Formula  Case  Functional  Remark  Average length of the stretching bonds [Å]
α-cristobalite SiO2(101) with 4.9 single silanols per nm²  band of the antisymmetric Ti-Cl stretch of Cl bonded to Ti (mixed with the bend of OH bonded to Hf and Ti; skeletal bend at Ti bonded to three Cl and two O; the lower in wavenumber of 2 such; one mode per cell) at the reacting site after the step Hf-O-H* + TiCl4 → Hf-O-TiCl3* + HCl (earlier: HfCl4 binds at O-H and loses Cl as HCl, then H2O replaces the grafted group's Cl with OH, releasing HCl (three times)), 1.6 nm² cell  rev-vdW-DF2  the product may have lower forms  2.205